DFT results

gaseous IrCl3(NH2)⁺, singlet, cation of: amidotrichloroiridium by ωB97X-D3(BJ) => largest angle subtended at Ir by Cl and N 117 °